DFT results

Crystal & System & Theory & Result \\
\hline
gaseous PtBr2(CO)2 & name: dibromodicarbonylplatinum & ωB97M-V//ωB97X-D3(BJ) & ground-state spin multiplicity (2S + 1) 1 \\
entrance-channel complex of the gas-phase MoO2Br2 + H → MoO2Br + HBr abstraction & spin doublet & ωB97X-D3(BJ) & S − S(separated reactants) at 298 K and 1 bar -91.0 J/(mol K); r_Mo–H (extra reactant–reactant bond) 1.85 angstrom; Mayer bond order for the additional inter-reactant Mo-H bond 0.51; Σq_Hirshfeld (atoms of reactant 1) -0.03 e; spin density summed over the first reactant's atoms 0.81 \\